Calculated properties

We ran r²SCAN on Sc₆TeSSe (#8) and found that its average distance between Te and its 9 nearest neighbours is 3.055 Å and its average distance between S and its 9 nearest neighbours is 2.875 Å.